At the GGA-PBEsol level, the (311) surface of Sr [Im-3m] (9.4 Å film) shows an avg. NN distance r_NN of 3.926 angstrom, a slab thickness between the outermost nuclei of 8.281 angstrom and a shortest nearest-neighbor distance of 3.893 angstrom.
According to GGA-PBE, a (001) film of NiSi (about 11 Å thick, with Ge for the outermost Si) has an avg. NN distance r_NN of 2.294 angstrom, an out-of-plane distance between the outermost atoms of 10.51 angstrom and a shortest interatomic distance between a substituted site and the remainder of the film of 2.395 angstrom.
At the GGA-PBE level, a (11-20)-oriented surface of rhombohedral Cd4SeTe3 [#160] (film thickness 4.6 Å) shows an avg. NN distance r_NN of 2.724 angstrom, a slab thickness between the outermost nuclei of 2.948 angstrom and a shortest nearest-neighbor distance of 2.607 angstrom.
According to rev-vdW-DF2, a 2D form of hexagonal WSeTe [#186] (layer count 1) has an avg. NN distance r_NN of 2.614 angstrom, an out-of-plane distance between the outermost atoms of 3.510 angstrom and a cell parameter a of 3.416 angstrom.
At the GGA-PBE level, the (11-20) surface of Al2NP [R3m] (7.0 Å film) shows an avg. NN distance r_NN of 1.984 angstrom, a slab thickness between the outermost nuclei of 6.354 angstrom and a shortest nearest-neighbor distance of 1.833 angstrom.
At the GGA-PBEsol level, a (001)-oriented surface of monoclinic CoCrSi2 [#4] (film thickness 4.5 Å) shows an avg. NN distance r_NN of 2.311 angstrom, a slab thickness between the outermost nuclei of 3.239 angstrom and a shortest nearest-neighbor distance of 2.292 angstrom.
According to GGA-PBE, a (11-20)-oriented surface of trigonal CdHgZnS3 [#156] (film thickness 6.1 Å) has an avg. NN distance r_NN of 2.407 angstrom, a slab thickness between the outermost nuclei of 4.540 angstrom and a shortest nearest-neighbor distance of 2.282 angstrom.
According to rev-vdW-DF2, a 2D form of 2H-WTe2 [#194] (4 ML) has an avg. NN distance r_NN of 2.742 angstrom, an out-of-plane distance between the outermost atoms of 24.82 angstrom and an average layer-to-layer distance of 7.058 angstrom.
At the GGA-PBE level, a (010)-oriented surface of monoclinic HfNbN2 [#12] (film thickness 7.7 Å) shows an avg. NN distance r_NN of 2.126 angstrom, a slab thickness between the outermost nuclei of 6.116 angstrom and a shortest nearest-neighbor distance of 1.984 angstrom.
At the r²SCAN level, a (010)-oriented surface of monoclinic GeC5Si2 [#8] (film thickness 4.5 Å) shows an avg. NN distance r_NN of 1.644 angstrom, a slab thickness between the outermost nuclei of 3.145 angstrom and a shortest nearest-neighbor distance of 1.419 angstrom.
According to GGA-PBE, a (110)-oriented surface of B2 RuAl (film thickness 10.6 Å) has an avg. NN distance r_NN of 2.588 angstrom, a slab thickness between the outermost nuclei of 8.456 angstrom and a shortest nearest-neighbor distance of 2.582 angstrom.
At the GGA-PBEsol level, the (110) surface of zinc-blende CdSe [F-43m] (8.6 Å film) shows an avg. NN distance r_NN of 2.582 angstrom, a slab thickness between the outermost nuclei of 6.879 angstrom and a shortest nearest-neighbor distance of 2.575 angstrom.
According to GGA-PBEsol, a (10-10)-oriented surface of wurtzite BP [#186] (film thickness 8.3 Å) has an avg. NN distance r_NN of 1.899 angstrom, a slab thickness between the outermost nuclei of 6.444 angstrom and a shortest nearest-neighbor distance of 1.827 angstrom.
According to GGA-PBEsol, a (11-20)-oriented surface of rhombohedral MgGeN2 [#160] (film thickness 6.4 Å) has an avg. NN distance r_NN of 1.848 angstrom, a slab thickness between the outermost nuclei of 5.252 angstrom and a shortest nearest-neighbor distance of 1.730 angstrom.
At the GGA-PBEsol level, a (100)-oriented surface of tetragonal VRh2Sn [#139] (film thickness 6.0 Å) shows an avg. NN distance r_NN of 2.638 angstrom, a slab thickness between the outermost nuclei of 4.619 angstrom and a shortest nearest-neighbor distance of 2.566 angstrom.
According to GGA-PBE, the (010) surface of Pt3Se4Te2 [C2/m] (3.9 Å film) has an avg. NN distance r_NN of 2.481 angstrom, a slab thickness between the outermost nuclei of 4.768 angstrom and a shortest nearest-neighbor distance of 2.449 angstrom.